Compound; Symmetry; Case; Functional; Remark; Result
GeO2 with 45% SnO2, doped with 10^18.3 cm⁻³ Ga, grown at 1000 °C with anion share 0.9 and 10^0 bar of hydrogen, annealed at 1000 °C; -; -; VASP (PBEsol with hybrid band edges); hydrogen from H2 or its compound with the anion, whichever gives it the lower chemical potential; "EF (T = 300 K) 0.776 eV; log10 of the compensating charge concentration in cm⁻³ 18; base-10 logarithm of the equilibrium solubility in cm⁻³ 18.26; solute supersaturation Δμ 0.0191 eV"
SrAl2; P4/nmm; -; DFT (r2SCAN); -; mean atomic volume 26.3 A^3/atom
antiperovskite Ho3SnC; -; (1 0 0) slab; RPBE; -; Ead of N using RPBE -2.36 eV
TbPdSb2; P4/nmm; -; DFT (r2SCAN); -; formation enthalpy -0.89 eV per atom
LaBi3O4I4; Amm2; -; DFT (r2SCAN); -; "m*_DOS,e 0.33 mₑ; m*e along the lightest axis 0.23 mₑ; largest principal value of the conduction-band effective mass tensor 0.75 mₑ; splitting between the lowest and next conduction bands at the conduction band minimum 1.56 eV; density of states effective mass of holes mdh 4.15 mₑ; mh* along the lightest direction 0.56 mₑ"
CuZn2TeI3; Pmm2; -; HSE06+D3; -; theoretical band gap Eg 1.87 eV
tetragonal barium molybdate; -; -; DD-r2SCANH with spin-orbit coupling; -; minimum direct energy gap less the fundamental gap with the dielectric-dependent hybrid DD-r²SCANH 0.00 eV
4H-SiC, doped with 10^20.1 cm⁻³ Al, grown at 2200 °C with anion share 1 and 10^−1 bar of hydrogen, annealed at 1200 °C; -; -; HSE06 with charged-cell correction; hydrogen from H2 or its compound with the anion, whichever gives it the lower chemical potential; acceptor energy level 0.213 eV
CaMgS2; R-3m; Li_Mg defect; the study of a defect (r2SCAN, against HSE06's band edges, with one trapped carrier's self-interaction removed); -; E_f(defect) at EF = (EV + EC)/2 for the most favorable chemical potentials -0.31 eV
NiHg; Pm-3m; -; DFT-PBE; -; net magnetization 0.00 μB per atom
ordered Na0.5Li0.5BaH3; Fm-3m; -; hybrid DFT (HSE06); -; theoretical band gap Eg 3.15 eV
GaAs doped to 10^17 cm⁻³ with zinc, grown at 475 °C in 10^−1 bar of hydrogen with the anion chemical potential a fraction 0.33 of the way from the anion-poor to the anion-rich limit, and subsequently annealed at 475 °C; -; -; VASP (PBEsol with hybrid band edges); an upper limit; log10 of the compensating charge concentration in cm⁻³ 12